We ran HSE06 on NaLi2AcP2 (P-3m1, no. 164) (uniaxially strained by -0.8% along [0001]) and found that its unit-cell parameter a is 4.397 Å, its unit cell dimension c is 7.167 Å, its D_calc is 4.510 g/cm³, its mean NN distance is 2.736 Å, its shortest center-to-vertex distance in the P coordination polyhedron is 2.633 Å and its longest center-to-vertex distance in the P coordination polyhedron is 3.149 Å.
Experiment gives SbSeBr (Pnma) a density of 5.57 g/cm³ (298 K, X-ray). We ran r2SCAN+D3(BJ) on antimony selenobromide (P6_3mc, no. 186) and found that its unit-cell parameter a is 4.014 Å, its unit cell dimension c is 12.84 Å, its D_calc is 5.203 g/cm³ and its mean NN distance is 2.852 Å.
When Cs2Rb2KCuSb2 (R-3m, no. 166) (+1% isotropic strain within the (10-10) plane) is calculated with HSE06, the unit-cell parameter a is 6.300 Å, the unit cell dimension c is 29.27 Å, the D_calc is 3.842 g/cm³, the mean NN distance is 3.298 Å, the shortest center-to-vertex distance in the K coordination polyhedron is 3.909 Å and the longest center-to-vertex distance in the K coordination polyhedron is 4.378 Å.
We ran r²SCAN on NiZn7 (Fm-3m, no. 225) (-1.2% isotropic strain within the (111) plane) and found that its unit-cell parameter a is 7.477 Å, its D_calc is 8.208 g/cm³, its mean NN distance is 2.625 Å, its shortest center-to-vertex distance in the Ni coordination polyhedron is 2.625 Å, its longest center-to-vertex distance in the Ni coordination polyhedron is 2.662 Å and its strain component in the direction normal to (111) is 0.879 %.